At the r2SCAN level, ilmenite AgSbO3 [R-3] shows a mean Bader basin volume (Ag) of 18.7 Å³, a mean Bader basin volume (Sb) of 9.3 Å³ and a mean Bader basin volume (O) of 13.7 Å³.
At the r2SCAN level, rhombohedral Ba3LaTa3O12 [R3m] shows a mean Bader basin volume (Ba) of 20.8 Å³, a mean Bader basin volume (La) of 19.6 Å³, a mean Bader basin volume (Ta) of 9.1 Å³ and a mean Bader basin volume (O) of 12.9 Å³.